Computed values

* In4GaAlAs5P (Cm): GGA-PBE mixing energy relative to In₄GaAlAs₆ and In₄GaAlP₆ in the Cm structure 4.605 meV atom⁻¹